{"formula": "HfPu2NiS5", "sg": "#36", "xc": "r²SCAN", "atomic volume [Å3/atom]": 19.4}